An O atom (in O2; bonded to O, and to C of the surface) of reacted O2 (turned into CH3O2 (with CH3 from the slab, on Si)) on SiO2 (amorphous, Si-CH3 coverage 4.1 nm⁻²) (at a coverage of 0.69/nm²) was studied in r2SCAN+rVV10 (remark: one small patch, and a learned potential made the glass; other products may be lower), where its oxygen–oxygen bond length equals 1.47 Å, its O(adsorbate)-C(surface) bond distance equals 1.41 Å and its height above the topmost non-hydrogen atom of the adsorbate-free surface equals -0.6 Å.

A surface O atom (bonded to O and 3 Hf; 1.3 Å below the adsorbate-free surface's top heavy atom) beside reacted XeF2 (split into Xe (on Hf) and 2 × F (on Hf)) on monoclinic HfO2(-111) hydroxylated to 2.3 bridged and 2.3 terminal OH groups/nm² (at a coverage of 0.76/nm²) was studied in r2SCAN+rVV10 (remark: other products may be lower), where its oxygen–oxygen bond length equals 1.49 Å, its min. O-Hf bond distance equals 2.26 Å and its largest bond length d(O–Hf) equals 2.39 Å.